Crystal, System, Functional, Remark, Principal ²⁹Si hyperfine value (smallest in size) [MHz], Principal ²⁹Si hyperfine value (middle in size) [MHz], Principal ²⁹Si hyperfine value (largest in size) [MHz]
diamond cubic silicon, "tin-vacancy complex, charge -1, spin 1/2, about C2h symmetry, nucleus: Si with 4 Si at 2.35 to 2.36 Å, 3.9 Å from the atom with the most spin, mean of 4 alike", hybrid DFT (HSE06), sensitive to the k-mesh; the isotropic part lacks core polarization, -5.72, -5.91, -12.8